Calculated properties

Within r2SCAN, Ca5 Y1 Zn6 [Cmmm] is found to have a superconducting temperature at other mu star (0.10) of 0.86 K and a superconducting temperature at other mu star (0.16) of 0.19 K.

Within r2SCAN+SOC, mobile electrons in Ba1 Bi1 F1 Mg1 [P4/nmm] (remark: The undoped crystal's own electrons and holes change the coefficient by 10 μV/K or more up to 10¹⁸ per cm³ at 900 K, and the second set's often at heavier doping and lower temperature too. Those values hang on the gap, and on giving electrons and holes the same relaxation time. r2SCAN usually makes a gap too narrow. HSE06 gives these bands a gap of 0.90 eV) is found to have a Seebeck coefficient at 300 K (doping 1e+18 per cm³) of -386 μV/K, a Seebeck coefficient at 300 K (doping 1e+19 per cm³) of -196 μV/K, a Seebeck coefficient at 300 K (doping 1e+20 per cm³) of -64 μV/K and a Seebeck coefficient at 300 K (doping 1e+21 per cm³) of -37 μV/K.

Li2TaNbO6 [R3] was studied in r2SCAN, where its mean linear thermal expansion (100 K) equals 4.1 ppm/K, its mean linear thermal expansion (200 K) equals 9.7 ppm/K, its mean linear thermal expansion (300 K) equals 12.2 ppm/K, its mean linear thermal expansion (400 K) equals 13.3 ppm/K, its mean linear thermal expansion (500 K) equals 13.9 ppm/K and its mean linear thermal expansion (700 K) equals 14.5 ppm/K.

Positive charge carriers (holes) in dolomite-type BaSn(BO3)2 was studied in r2SCAN+SOC (remark: The holes are so heavy that they may hop rather than move in bands, which the calculation assumes), where its Seebeck coefficient at 600 K (doping 1e+18 per cm³) equals 843 μV/K, its Seebeck coefficient at 600 K (doping 1e+19 per cm³) equals 645 μV/K, its Seebeck coefficient at 600 K (doping 1e+20 per cm³) equals 446 μV/K and its Seebeck coefficient at 600 K (doping 1e+21 per cm³) equals 247 μV/K.